Computed values

The (10-1) surface of NbTeI3 (P2/c) was studied in r2SCAN+rVV10, where its surface formation energy equals 0.24 J/m².

Within r2SCAN+rVV10, the (3-2-12) surface of (NO)(PF6) (R3) (remark: perhaps lowered by a distortion) is found to have a surface formation energy of 0.17 J/m².